## monoclinic ZnAu$_2$Ag$_8$ (No. 12)
r2SCAN results
wavelength of the reflectance dip: 400 nm
reflectance R(λ$_{dip}$): 30 %